DFT results

Crystal & Space group & Functional & Theoretical density [g cm⁻³] & Energy relative to the most stable decomposition products [meV/atom] & E$_{coh}$ [eV atom⁻¹] \\
\hline
orthorhombic Zn$_{2}$InGe$_{2}$As$_{5}$ & C222$_{1}$, orthorhombic & r²SCAN+rVV10 & 5.44 & 17 & 3.17 \\